{"compound": "aqueous-phase deprotonation reaction C₃H₈NO₂⁺ → C₃H₇NO₂ + H⁺", "system": "ligand, in any protonation state: β-alaninate", "method": "LC-ωPBE-D3(BJ)/SMD//B3LYP-D4 with no outer waters and a literature proton hydration energy", "remark": "the same calculation in ωB97M-V/SMD missed its lab check; the method's mean absolute error on like measurements is 3.8 log units", "acidity constant pK_a at 25 °C": 5.9}
{"compound": "GaInO₄Zn", "space_group": "P2/m", "system": "vacancy-Li pair (Va_{O}–Li_{Zn}), with its cations ordered, on the O site with 3 In + 1 Zn neighbours at a mean 2.12 Å, net spin 1 μB at charge 0 and 0 μB at charge -1", "method": "DD-r2SCAN + one-dimensional multiphonon theory with HSE06 coupling", "remark": "one charge is never the lowest (negative U); such values missed their lab check badly, and real capture can be far faster", "direct NMP electron capture cross section, 300 K, charge state 0 [cm²]": 1.7e-13}
{"compound": "perovskite-type CaTiO₃", "system": "(001) film clamped to the lattice of SrRuO3, space group Pmn21, pseudocubic axes a ≤ b, single domain at 0 K and fixed strain", "method": "PBEsol", "remark": "the same calculation in r2SCAN+rVV10 missed its lab check; the cell is polar, so this may be a frozen ferroelectric's response; r2SCAN+rVV10 overestimates undoped CaTiO3's permittivity", "effective out-of-plane k value over ±1 MV/cm": 66.6, "out-of-plane induced polarization at 1 MV/cm [μC/cm2]": 5.81, "energy density ∫E dP on charging to 1 MV/cm along the surface normal [J/cm³]": 2.87}
{"compound": "gaseous SiMe(OMe)", "system": "name: methoxo(methyl)silicon", "method": "ωB97M-V//ωB97X-D3(BJ)", "spin degeneracy of the electronic ground state": 1}
{"compound": "gas-phase dissociative ionization e⁻ + GeMe2Cl2 → GeMe2Cl⁺ + Cl + 2 e⁻", "method": "r2SCAN-D4//ωB97X-D3(BJ)", "remark": "not checked against measurements", "thermochemical onset at 0 K [eV]": 11.22}
{"compound": "gaseous HfMe3⁻", "system": "singlet, anion of: trimethylhafnium", "method": "ωB97X-D3(BJ)", "distance between the central Hf atom and a coordinating C atom [Å]": 2.244, "minimum bond angle θ(C–Hf–C) [deg]": 118, "maximum C–Hf–C valence angle [deg]": 119}
{"compound": "a-Al₂O₃ with an OH site density of 7.2 sites/nm²", "system": "reaction [C5H7O2]* + HfCl4 → Cl* + [C5H7O2]HfCl3* at a full inhibitor layer of acetylacetone (enol) (bound by Hacac + OH* → C5H7O2* + H2O; 3.6 per nm²), 1.11 nm² cell", "method": "r2SCAN+rVV10", "remark": "an unconfirmed saddle; one patch of a glass that a learned potential made; the slab has a lower form", "Bader atomic charge of the Al atom taking part in the reaction, at the transition state [e]": 2.56, "Bader atomic charge of the O atom taking part in the reaction, at the transition state [e]": -1.31, "Bader atomic charge of the Hf atom taking part in the reaction, at the transition state [e]": 2.56, "Bader atomic charge of the Cl atom taking part in the reaction, at the transition state [e]": -0.72}
{"compound": "amorphous SiO2 of ordinary density, built by bond switching", "system": "one CH4 molecule, at one cell's bottleneck, in a ring of 7 Si and 7 O atoms, centred 2.29 Å from the nearest atom of the undisturbed glass, closest contact H to O 2.18 Å, at the transition state", "method": "r2SCAN+rVV10", "remark": "the glass is a bond-switching model", "highest harmonic frequency of the guest (host atoms fixed) [1/cm]": 3350, "2nd highest harmonic vibrational wavenumber of the guest in the rigid glass [1/cm]": 3270, "ω_harm of the guest (3rd highest mode, fixed host) [1/cm]": 3210, "rigid-host harmonic frequency ω of guest mode 4 (in descending order of frequency) [1/cm]": 3060, "rigid-host harmonic frequency ω of guest mode 5 (in descending order of frequency) [1/cm]": 1570, "rigid-host harmonic frequency ω of guest mode 6 (in descending order of frequency) [1/cm]": 1550}
{"compound": "the reaction Al(hfac)(CH3)* → Al(CH3)* + hfac* on Al-terminated θ-CuAl2(001)", "system": "hfac: hexafluoroacetylacetonate", "method": "r2SCAN+rVV10//rev-vdW-DF2", "remark": "the same calculation in rev-vdW-DF2 missed its lab check; the saddle has no imaginary mode on a rigid slab; the barrier may be too low, as DFT didn't follow the whole path", "transition-state energy relative to the adsorbed reactant [eV]": 1.52}
{"compound": "Si", "space_group": "Fd-3m", "system": "in tension along [221], other stresses relaxed", "method": "r2SCAN", "shortest Si–Si bond length at peak stress among bonds present in the unstrained crystal [Å]": 2.35, "d_max(Si–Si) at peak stress over the neighbour pairs of the undeformed lattice [Å]": 2.74}
{"compound": "amorphous In-Ga-Zn oxide (In:Ga:Zn = 2:2:1)", "system": "Zn atom (bonded to 4 O; 3.65 Å from the defect) at interstitial H (charge +1; as a hydroxyl; nearest metals In at 2.5 Å, In at 2.7 Å, In at 2.7 Å, In at 2.7 Å and Zn at 2.7 Å)", "method": "LAK on r2SCAN geometries", "remark": "such values missed their lab check; a learned potential made the glass; includes a lasting rearrangement of the glass", "⁶⁷Zn quadrupolar coupling constant C_Q [MHz]": 16.3}
{"compound": "monoclinic HfO₂", "system": "H-F pair (Hᵢ–Fᵢ), net spin 0 μB at charge 0 and 1 μB at charge -1", "method": "DD-r2SCAN", "remark": "one charge is never the lowest (negative U)", "E(0/1-) - E_VBM [eV]": 6.10, "E_CBM - E(0/1-) [eV]": 0.48}
{"compound": "gaseous MnF", "system": "name: manganese monofluoride", "method": "binary-encounter-Bethe (BEB) theory on Hartree-Fock orbitals with an ωB97M-V threshold", "remark": "not checked against measurements; Hartree-Fock's electronic state may differ from DFT's", "10 eV total electron ionisation (EI) cross-section [Å²]": 0.327, "12 eV total electron ionisation (EI) cross-section [Å²]": 0.628, "15 eV total electron ionisation (EI) cross-section [Å²]": 1.01, "20 eV total electron ionisation (EI) cross-section [Å²]": 1.84, "30 eV total electron ionisation (EI) cross-section [Å²]": 3.04, "50 eV total electron ionisation (EI) cross-section [Å²]": 4.03}
{"compound": "a single Cu adatom at an A step (with a square microfacet), with Co in every second site of its edge, of Cu(111)", "method": "transition-state theory on RPBE with PBEsol's prefactor", "remark": "the same calculation in r2SCAN+rVV10 missed its lab check on barriers; the added element's arrangement is assumed; only a scale, as the barrier is under 3 kT", "per-path rate constant for adatom hopping on the terrace at 25 °C [s⁻¹]": 1.3e+11, "per-path rate constant for adatom hopping on the terrace at 100 °C [s⁻¹]": 2.3e+11, "per-path rate constant for adatom hopping on the terrace at 250 °C [s⁻¹]": 4.2e+11, "per-path rate constant for adatom hopping on the terrace at 400 °C [s⁻¹]": 6e+11}
{"compound": "cyclo[CH(O)CHCHCHCHCH]* → C₆H₆* + O* on Rh(111)", "method": "harmonic transition-state theory on RPBE//rev-vdW-DF2", "decadic logarithm of the forward rate coefficient in s⁻¹ at 200 °C": 4.8, "decadic logarithm of the forward rate coefficient in s⁻¹ at 300 °C": 6.2, "decadic logarithm of the forward rate coefficient in s⁻¹ at 400 °C": 7.2, "lg(k_rev/s⁻¹) at 300 °C, site-normalised, unit coverages": -2.2}
{"compound": "the gas-phase reaction WF4 + SiH4 → WHF3 + SiH3F", "method": "transition-state theory on PBE0-D3(BJ)", "remark": "not checked against measurements; the products need a change of spin; oxidative addition wasn't searched", "log10(k_obs/s⁻¹) under pseudo-first-order conditions, 100 Pa co-reactant, 200 °C": -2.1, "log10(k_obs/s⁻¹) under pseudo-first-order conditions, 100 Pa co-reactant, 300 °C": -1.3, "log10(k_obs/s⁻¹) under pseudo-first-order conditions, 100 Pa co-reactant, 400 °C": -0.6}
{"compound": "wurtzite Al0.67Sc0.33N with La on 4.17% of the cation sites", "system": "stress-free, one quasi-random Al30Sc16La2N48 cell", "method": "LDA", "remark": "not checked against measurements", "a lattice parameter [Å]": 3.279, "c [Å]": 4.962}
{"compound": "organosilicate glass (SiCOH) with two methyl groups to three Si (modelled as Si27C18O45H54)", "system": "reaction Si-CH3 + H2 → Si-H + CH4 of one molecule with one Si-CH3 bond, at one 1.84 Å bond picked as typical, with the attacked Si bonded to 3 O and 1 C, and the leaving C to 3 H and 1 Si at angles of 110°, 110° and 111° to the bond, in the product", "method": "r2SCAN+rVV10", "remark": "the glass is a bond-switching model", "distance between the attacked Si and the attacking H of the molecule [Å]": 1.47}
{"compound": "the reaction Si3H8* → SiH3SiHSiH3* + H* on Si-terminated hexagonal MoSi2(10-11)", "method": "r2SCAN+rVV10//rev-vdW-DF2", "remark": "the same calculation in rev-vdW-DF2 missed its lab check; the saddle is mainly another motion than the bond's breaking", "transition-state energy relative to the adsorbed reactant [eV]": 0.20, "transition-state energy relative to the gas-phase reactant [eV]": -0.29}
{"compound": "ruthenium (0001) bearing a complete H adlayer in the fcc positions", "system": "N atom (in C8H25N4Ti, which has no bond to the surface; bonded to 2 C and Ti; one of 3 alike) of reacted Ti(NMe2)4 (turned into C8H25N4Ti (with H from the slab, with no bond to the surface)), coverage 0.99 per nm²", "method": "PBEsol ΔSCF on r2SCAN+rVV10 geometries", "remark": "not checked against measurements; other products may be lower; the hole is probably overscreened in this small cell; a charge-transfer final state, so the main line may lie higher", "ΔBE(N 1s) relative to N bound to 2 C and Ti in TDMAT vapor, with the surface's pre-adsorption work function φ added [eV]": 1.18}
{"compound": "Ga₂O₃ with an amorphous structure", "system": "Ga atom (neighbours O at 1.83, 1.85, 1.85 and 1.90 Å; nearest metal Ga at 2.80 Å), defect-free, quenched sample 1", "method": "r2SCAN", "remark": "not checked against measurements; a learned potential made the glass", "initial-state gallium 1s core-electron binding energy minus its mean value in the film without defects [eV]": 0.19}
{"compound": "SiH(NMe2)3 adsorbed on bare CoSi2(111), ending in a Si-Co-Si trilayer", "system": "coverage 0.91 per nm², reacted: split into SiC6H18N3 (on Co and Si) and H (on Co), 1 Si-H bond opened", "method": "rev-vdW-DF2", "remark": "not checked against measurements; other products may be lower", "energy change on reactive adsorption of the gas-phase molecule (negative if exothermic) [eV]": -2.26}
{"compound": "P21/c monoclinic phase of ZrO₂ with Ca dopants at 3.12% of cation sites and charge-neutralizing O vacancies at 1.56% of sites", "system": "stress-free, one quasi-random Zr31CaO63 cell", "method": "r2SCAN+rVV10", "mean q_B(Ca) [e]": 1.57, "mean q_B(Zr) [e]": 2.68, "mean q_B(O) [e]": -1.34}
{"compound": "Si–Cl cleavage step in the wet etching of SiO₂ containing residual Cl by aqueous HF₂⁻ (cluster model Si(OSiH₃)₃-Cl)", "system": "3 further explicit waters, etchant at 1 mol/L, an alternative to the lowest path found, direct path with no adduct", "method": "ωB97M-V/C-PCM//B3LYP-D4", "remark": "this method missed its lab check", "activation free energy at 25 °C (largest rise from the reactants or any earlier minimum) [kJ/mol]": 52.6}